compound; space group; case; functional; refractive index n at 589 nm from the HSE06 band structure; birefringence at 589 nm from the HSE06 band structure
hexagonal scandium oxysulfide; P6₃/mmc; wavelength: 589; hybrid DFT (HSE06); 2.34; 0.032
orthorhombic TiBi₂O₅; Cmc2₁; wavelength: 589; hybrid DFT (HSE06); 2.22; 0.019
rhombohedral RhBO₃; R3̄c; wavelength: 589; hybrid DFT (HSE06); 2.30; 0.086
triclinic BiYCaSrO₆; P1̄; wavelength: 589; hybrid DFT (HSE06); 1.99; 0.020
Ca3SbBO3; P63/mmc; wavelength: 589; hybrid DFT (HSE06); 2.40; 0.094
K2Ga3; I4/mmm; wavelength: 589; hybrid DFT (HSE06); 4.87; 0.894
rhombohedral BaCa₂As₂O₈; R3̄; wavelength: 589; hybrid DFT (HSE06); 1.77; 0.002
orthorhombic ordered Sc₀.₅Al₀.₅N; Pna2₁; wavelength: 589; hybrid DFT (HSE06); 2.25; 0.045
phenacite-type germanium nitride; -; wavelength: 589; hybrid DFT (HSE06); 2.09; 0.029
SrSnGeO5; C2/c; wavelength: 589; hybrid DFT (HSE06); 1.80; 0.036